DFT results

LAK ΔSCF on r2SCAN geometries run on amorphous InGaZnO4 quenched at 3 K/ps, In atom (with a share of the trapped electrons; neighbours O at 2.21, 2.25, 2.28, 2.28 and 2.35 Å; nearest metal Ga at 2.81 Å; 1.78 Å from the defect) at an O vacancy (charge 0; the missing O was bonded to 2 In and 1 Ga; nearest metals Ga at 1.6 Å, In at 1.8 Å, In at 2.4 Å, Ga at 3.3 Å and Zn at 3.4 Å) (remark: not checked against measurements; a learned potential made the glass) finished: In 3d core-level binding energy shift relative to the In average in the defect-free film = -0.25 eV